Computed values

We ran HSE on Co2BiCu2In (P3m1) and found that its electronic DOS in a window of about ±0.2 eV centered on the Fermi energy is 0.326 states/eV per atom, its spin polarization P close to the Fermi level is -14.88 % and its maximum spin magnetic moment on a single atom is 1.870 Bohr magnetons.

We ran r²SCAN on the zinc niobium fluoride ZnNbF$_6$ (Fm-3m, No. 225) (-1% (001) biaxial strain) (remark: doubtful: the average over energy may be far from the value at the Fermi level itself, and can even change the other way) and found that its electronic DOS in a window of about ±0.2 eV centered on the Fermi energy is 1.849 states/eV per atom.

When tetragonal Rh2UGe2 (P4/nmm, tetragonal) is calculated with HSE (remark: not the ground state), the electronic DOS in a window of about ±0.2 eV centered on the Fermi energy is 0.347 states/eV per atom, the spin polarization P close to the Fermi level is 8.44 % and the maximum spin magnetic moment on a single atom is 2.151 Bohr magnetons.

We ran GGA-PBEsol on intermetallic MnFe$_2$Al$_3$ (Cmmm, No. 65) (under 4 GPa pressure) and found that its electronic DOS in a window of about ±0.2 eV centered on the Fermi energy is 0.889 states/eV per atom, its spin polarization P close to the Fermi level is -65.71 %, its maximum spin magnetic moment on a single atom is 2.214 Bohr magnetons, its magnetocrystalline anisotropy energy (positive for an easy axis) is -0.013 meV atom⁻¹, its magnetocrystalline anisotropy energy density (positive for an easy axis) is -0.180 MJ/m³ and its orbital magnetic moment μ$_L$ of the most magnetic species is 0.033 Bohr magnetons.

We ran r²SCAN+SOC on intermetallic Pt$_3$In (I4/mmm, No. 139) and found that its electronic DOS in a window of about ±0.2 eV centered on the Fermi energy is 0.771 states/eV per atom and its mean Fermi speed is 3.286 10⁵ m/s.

We ran r²SCAN on intermetallic Au$_3$Ag (I4/mmm, No. 139) and found that its electronic DOS in a window of about ±0.2 eV centered on the Fermi energy is 0.262 states/eV per atom, its mean Fermi speed is 12.86 10⁵ m/s, its modulus of rigidity (Hill average) is 24.77 GPa, its polycrystalline Young's modulus (Hill) is 70.17 GPa, its elastic tensor component C$_{11}$ is 159.5 GPa and its elastic tensor component C$_{12}$ is 129.5 GPa.

We ran HSE on intermetallic CsRb$_3$Cu$_2$Sn$_2$ (Pm, No. 6) (ε$_{biax}$ = +1% in the (010) plane, all other strains zero) and found that its electronic DOS in a window of about ±0.2 eV centered on the Fermi energy is 0.491 states/eV per atom.

We ran WC on intermetallic VWFe (P4/nmm, No. 129) and found that its electronic DOS in a window of about ±0.2 eV centered on the Fermi energy is 0.576 states/eV per atom, its spin polarization P close to the Fermi level is 4.46 % and its maximum spin magnetic moment on a single atom is 1.976 Bohr magnetons.

When the yttrium cobalt phosphide Y$_2$Co$_5$P$_2$ (P4/mmm, No. 123) (-3% (001) biaxial strain) is calculated with optB86b-vdW, the electronic DOS in a window of about ±0.2 eV centered on the Fermi energy is 0.635 states/eV per atom.

When intermetallic MoNi$_3$ (Pmmn, No. 59) (-1.2% (010) biaxial strain) is calculated with GGA-PBEsol, the electronic DOS in a window of about ±0.2 eV centered on the Fermi energy is 0.866 states/eV per atom, the elastic strain energy is 5.309 meV atom⁻¹ and the average in-plane stress (tensile positive) is -5.863 GPa.

When Co2Ag3Cu3 (Amm2) is calculated with SCAN+rVV10, the electronic DOS in a window of about ±0.2 eV centered on the Fermi energy is 0.397 states/eV per atom, the spin polarization P close to the Fermi level is -30.20 % and the maximum spin magnetic moment on a single atom is 1.961 Bohr magnetons.

When the lutetium rhodium copper germanide Lu$_2$RhCuGe$_4$ (Amm2, No. 38) is calculated with BEEF-vdW, the electronic DOS in a window of about ±0.2 eV centered on the Fermi energy is 0.290 states/eV per atom.

We ran LDA on the calcium iron silicide CaFe$_2$Si$_2$ (I4/mmm, No. 139) (-3% [001] uniaxial strain) and found that its electronic DOS in a window of about ±0.2 eV centered on the Fermi energy is 0.734 states/eV per atom, its maximum spin magnetic moment on a single atom is 0.000 Bohr magnetons, its elastic strain energy is 4.309 meV atom⁻¹ and its uniaxial stress σ (positive in tension) is -3.664 GPa.

We ran N12 on intermetallic CoPt$_6$Sn (P4/mmm, No. 123) and found that its electronic DOS in a window of about ±0.2 eV centered on the Fermi energy is 1.130 states/eV per atom, its spin polarization P close to the Fermi level is -31.30 % and its maximum spin magnetic moment on a single atom is 1.996 Bohr magnetons.

We ran BEEF-vdW on intermetallic LaPd$_2$Ga (P6$_3$/mmc, No. 194) and found that its electronic DOS in a window of about ±0.2 eV centered on the Fermi energy is 0.557 states/eV per atom.

When ZrTa2Se4Te2 (P3m1) (on the lattice of ZrPt2Se4Te2) is calculated with r²SCAN+rVV10, the electronic DOS in a window of about ±0.2 eV centered on the Fermi energy is 0.636 states/eV per atom.

We ran rev-vdW-DF2 on Re$_2$NbS$_4$Se$_2$ (P3m1, No. 156) and found that its electronic DOS in a window of about ±0.2 eV centered on the Fermi energy is 0.776 states/eV per atom.

When intermetallic NbMoAl$_6$ (P4/mmm, No. 123) is calculated with r²SCAN, the electronic DOS in a window of about ±0.2 eV centered on the Fermi energy is 0.417 states/eV per atom, the modulus of rigidity (Hill average) is 96.61 GPa, the polycrystalline Young's modulus (Hill) is 236.7 GPa, the elastic tensor component C$_{11}$ is 225.3 GPa, the elastic tensor component C$_{12}$ is 138.3 GPa and the elastic tensor component C$_{13}$ is 68.98 GPa.

When intermetallic EuAu$_3$Ga (I4mm, No. 107) is calculated with PBEsol+SOC, the electronic DOS in a window of about ±0.2 eV centered on the Fermi energy is 1.194 states/eV per atom, the maximum spin magnetic moment on a single atom is 6.465 Bohr magnetons and the largest orbital moment magnitude on any atom is 0.441 Bohr magnetons.

When intermetallic VPt$_3$ (Pm-3m, No. 221) is calculated with r²SCAN+SOC, the electronic DOS in a window of about ±0.2 eV centered on the Fermi energy is 0.934 states/eV per atom, the maximum spin magnetic moment on a single atom is 1.679 Bohr magnetons and the largest orbital moment magnitude on any atom is 0.051 Bohr magnetons. In experiments on VPt3 (phase not stated), the ordered moment is 1 μB (for V, 1.7 K, atomically ordered).

We ran GGA-PBEsol on the lithium germanide Li$_3$Ge (Fm-3m, No. 225) and found that its electronic DOS in a window of about ±0.2 eV centered on the Fermi energy is 0.324 states/eV per atom, its mean Fermi speed is 7.672 10⁵ m/s, its modulus of rigidity (Hill average) is 25.49 GPa, its polycrystalline Young's modulus (Hill) is 61.45 GPa, its elastic tensor component C$_{11}$ is 48.22 GPa and its elastic tensor component C$_{12}$ is 28.05 GPa.

We ran PBEsol+SOC on intermetallic Ni$_3$Ag (Pmm2, No. 25) and found that its electronic DOS in a window of about ±0.2 eV centered on the Fermi energy is 1.587 states/eV per atom, its maximum spin magnetic moment on a single atom is 0.583 Bohr magnetons and its largest orbital moment magnitude on any atom is 0.062 Bohr magnetons.

We ran BEEF-vdW on YPd (Pnma) and found that its electronic DOS in a window of about ±0.2 eV centered on the Fermi energy is 0.672 states/eV per atom.

When intermetallic Ba$_2$Sr$_2$Zn (I4/mmm, No. 139) (uniaxial ε_[100] = +2.25%, ε$_⊥$ = 0) is calculated with AM05, the electronic DOS in a window of about ±0.2 eV centered on the Fermi energy is 0.964 states/eV per atom, the elastic strain energy is 2.673 meV atom⁻¹ and the uniaxial stress σ (positive in tension) is 0.950 GPa.

We ran SG4 on the vanadium titanium zirconium nitride V$_2$TiZr$_2$N$_5$ (R3m, No. 160) (+1.5% [0001] uniaxial strain) and found that its electronic DOS in a window of about ±0.2 eV centered on the Fermi energy is 0.493 states/eV per atom, its elastic strain energy is 2.008 meV atom⁻¹ and its uniaxial stress σ (positive in tension) is 4.843 GPa.

When V5Al2C3 (R-3m) is calculated with HSE12s, the electronic DOS in a window of about ±0.2 eV centered on the Fermi energy is 0.385 states/eV per atom.

When the cesium niobium bromide Cs$_2$NbBr$_6$ (C2/m, No. 12) is calculated with r²SCAN, the electronic DOS in a window of about ±0.2 eV centered on the Fermi energy is 1.257 states/eV per atom.

When SnGe$_7$C$_2$ (I-4m2, No. 119) (+1.5% [100] uniaxial strain) is calculated with LDA (VWN) (remark: doubtful), the electronic DOS in a window of about ±0.2 eV centered on the Fermi energy is 0.168 states/eV per atom.

When the lead tungsten titanium oxide Pb$_2$WTiO$_6$ (C2/m, No. 12) is calculated with TM, the electronic DOS in a window of about ±0.2 eV centered on the Fermi energy is 0.393 states/eV per atom.

When A15 SnV$_3$ (Pm-3n, No. 223) (-1% (111) biaxial strain) is calculated with r²SCAN (remark: doubtful: the average over energy may be far from the value at the Fermi level itself, and can even change the other way), the electronic DOS in a window of about ±0.2 eV centered on the Fermi energy is 1.397 states/eV per atom.

We ran rev-vdW-DF2 on the lutetium indium aluminum oxide LuInAl$_2$O$_6$ (P4/mmm, No. 123) (at the lattice parameters of LuBiAl$_2$O$_6$) and found that its electronic DOS in a window of about ±0.2 eV centered on the Fermi energy is 0.127 states/eV per atom.

When intermetallic Cr$_2$Co$_3$Ir$_3$ (Fmmm, No. 69) (uniaxial ε_[100] = +2.25%, ε$_⊥$ = 0) is calculated with SOGGA (remark: doubtful), the electronic DOS in a window of about ±0.2 eV centered on the Fermi energy is 0.979 states/eV per atom, the spin polarization P close to the Fermi level is 36.89 % and the maximum spin magnetic moment on a single atom is 1.715 Bohr magnetons.